Computed values

Q: What does LDA give for tetragonal intermetallic Ni₂WCu (P4/mmm, no. 123)?
A: The volume is 11.6 Å³ per atom.

Q: What does r²SCAN give for Ta3Tl (P4/mmm) (at 4.5 GPa) (remark: without LO-TO splitting)?
A: The highest zone-center phonon frequency is 189 cm⁻¹.